DFT results

At the HSE06 level, the Mg<sub>Zr</sub>–Si<sub>Zr</sub> center in baddeleyite (zirconia) (charge -1, spin 1/2, about C1 symmetry, nucleus: O with 3 Zr at 2.06 to 2.18 Å, 2.51 Å from the atom with the most spin) (remark: this charge is never the stable one) shows a ¹⁷O principal hyperfine coupling constant (smallest in magnitude) of -2.65 MHz, an intermediate-magnitude principal value of the ¹⁷O hyperfine tensor of -3.08 MHz, a ¹⁷O principal hyperfine coupling constant (largest in magnitude) of -45.5 MHz and a core-polarization contribution to the ¹⁷O isotropic hyperfine coupling constant of 11.9 MHz. According to HSE06, the N<sub>O</sub>–Ta<sub>Hf</sub> center in HZO (space group Pc, no. 7) (polar orthorhombic phase, Hf and Zr in alternate (001) planes, charge -1, spin 1/2, on the O site with 2 Hf and 2 Zr at a mean 2.19 Å, about C1 symmetry, nucleus: O with 1 Hf at 2.13 Å, 2 Zr at 2.13 to 2.19 Å and 1 Ta at 2.24 Å, 2.24 Å from the atom with the most spin) has a ¹⁷O principal hyperfine coupling constant (smallest in magnitude) of 3.23 MHz, an intermediate-magnitude principal value of the ¹⁷O hyperfine tensor of 5.21 MHz, a ¹⁷O principal hyperfine coupling constant (largest in magnitude) of -8.45 MHz and a core-polarization contribution to the ¹⁷O isotropic hyperfine coupling constant of 1.93 MHz. At the HSE06 level, a Fe<sub>Hf</sub> center in zircon-type hafnium silicate (charge -1, spin 5/2, about D2d symmetry, nucleus: O with 1 Si at 1.63 Å and 2 Hf at 2.12 to 2.27 Å, 4.49 Å from the atom with the most spin, mean of 4 alike) shows a ¹⁷O principal hyperfine coupling constant (smallest in magnitude) of -0.15 MHz, an intermediate-magnitude principal value of the ¹⁷O hyperfine tensor of -0.18 MHz, a ¹⁷O principal hyperfine coupling constant (largest in magnitude) of -0.91 MHz and a core-polarization contribution to the ¹⁷O isotropic hyperfine coupling constant of 0.12 MHz. At the HSE06 level, the Mg<sub>Hf</sub>–N<sub>O</sub> center in polar orthorhombic hafnium oxide (space group Pca2<sub>1</sub>, no. 29) (charge +2, spin 1/2, on the O site with 3 Hf at a mean 2.10 Å, about C1 symmetry, nucleus: O with 4 Hf at 2.10 to 2.34 Å, 3.63 Å from the atom with the most spin) (remark: the electron may be partly the host's own) shows a ¹⁷O principal hyperfine coupling constant (smallest in magnitude) of -1.43 MHz, an intermediate-magnitude principal value of the ¹⁷O hyperfine tensor of -1.46 MHz, a ¹⁷O principal hyperfine coupling constant (largest in magnitude) of -5.62 MHz and a core-polarization contribution to the ¹⁷O isotropic hyperfine coupling constant of 0.97 MHz.